Simulation summary

| crystal | space group | system | theory | result | experiment |
|---|---|---|---|---|---|
| AgLi2PSe4 | I-42m | - | WC | calculated electronic band gap 1.17 eV | - |
| scandium disilicide | Cmcm, no. 63 | +1.5% shear strain between [010] and [100] | vdW-DF2 | DOS within ~0.2 eV of E_F 0.400 states/eV per atom | - |
| FeLi4P2 | Immm, no. 71 | - | LDA | E_f -0.22 eV per atom | - |
| Cl5Na4Tl | Immm, no. 71 | - | PBEsol | softest optical mode frequency at q = 0 (negative if unstable) 26.81 cm^-1; mean high-frequency relative permittivity 3.056; direction-averaged n(0) 1.748 | - |
| Ag2N2Ti | P-3m1, no. 164 | - | SevenNet-0 (machine-learned potential) | V/N 12.9 A^3/atom | - |
| CuGe2Rb | P42/mmc, no. 131 | - | MACE-MPA-0 (machine-learned potential) | softest optical mode frequency at q = 0 (negative if unstable) -102.7 cm^-1 | - |
| GaOSc3 | Pmmm, no. 47 | - | HSE06 | DOS within ~0.2 eV of E_F 0.387 states/eV per atom; energy relative to the Pm-3m phase 65.95 meV atom⁻¹ | - |
| AlCa2Cu3Pb4 | P-4m2, no. 115 | - | r2SCAN | density ρ 8.008 g/cm³; average distance from each atom to its closest neighbor 2.821 Å; lattice parameter along the a axis 4.456 Å; c-axis lattice parameter 11.77 Å; mean first-shell distance ⟨R⟩ for the Pb site 2.752 Å | - |
| CSe2 | R-3c | at 1 GPa | HLE17 | calculated minimum vertical band gap 2.513 eV | - |
| β-silver gallate | - | - | B1WC | strong-absorption onset (α = 10 μm⁻¹) 3.501 eV; reflectance R at λ = 589 nm 12.52 %; refractive index at 589 nm 2.057; extinction coefficient at 589 nm 0.245; refractive index at 193 nm 1.997; extinction coefficient at 193 nm 0.547 | - |
| D019 InNi3 | - | - | r2SCAN | single-crystal elastic constant C13 113.8 GPa; single-crystal elastic constant C33 302.8 GPa; single-crystal elastic constant C44 60.37 GPa; largest atomic spin magnetic moment 0.328 Bohr magnetons; Poisson's ratio (Voigt–Reuss–Hill average) 0.332; polycrystalline longitudinal sound velocity 5.144 km/s | - |
| Ac2HfN2S2 | I4/mmm | - | SevenNet-l3i5+D3(BJ) (machine-learned potential) | E_f -2.06 eV per atom | - |
| ordered In0.2Ga0.8N | Cm, no. 8 | - | r2SCAN | electron effective mass 0.14 m₀ | - |
| WCo2Ni2Al5 | R3m | - | HSE06 | DOS within ~0.2 eV of E_F 0.402 states/eV per atom | - |
| ordered Sn0.5Ge0.5Se | C2/m, no. 12 | - | PBEsol | V/N 23.7 A^3/atom | - |
| arsenic(III) telluride | C2/m, no. 12 | - | LDA | Poisson's ratio (Voigt–Reuss–Hill average) 0.282 | - |
| Al2Ga2SSe3 | P3m1, no. 156 | at 2 GPa | r2SCAN+D3(BJ) | lattice parameter along the a axis 3.665 Å; c-axis lattice parameter 31.08 Å; density ρ 4.249 g/cm³; average distance from each atom to its closest neighbor 2.400 Å; d_min(Se–first shell) 2.411 Å; largest Se–ligand distance in the first coordination shell 2.428 Å | - |
| AgAu4Ga | Cmmm, no. 65 | - | MS-PBEl | DOS within ~0.2 eV of E_F 0.311 states/eV per atom | - |
| Br6MgSr2 | C2/m, no. 12 | - | LDA | electron effective mass 0.32 m₀ | - |
| indium(III) nitride | P42/mnm, no. 136 | - | HSEsol | calculated electronic band gap 0.71 eV | InN (P63mc): band gap = 0.68 eV (300 K, direct) |
| WTi5Al2 | P-4m2 | - | r2SCAN | E_f -0.21 eV per atom | - |
| PdPt6 | R-3m, no. 166 | - | r2SCAN | DOS within ~0.2 eV of E_F 0.888 states/eV per atom | - |
| L12 Co3Nb | - | +0.8% uniaxial strain along [001] | N12 | DOS within ~0.2 eV of E_F 1.006 states/eV per atom; mean magnitude of the group velocity on the Fermi surface 2.575 10⁵ m/s; energy difference ΔE with respect to the unstrained lattice 0.447 meV atom⁻¹; uniaxial stress (tension positive) 2.078 GPa | - |
| BiInSc | P4/nmm, no. 129 | - | MACE-MPA-0 (machine-learned potential) | V/N 27.7 A^3/atom | - |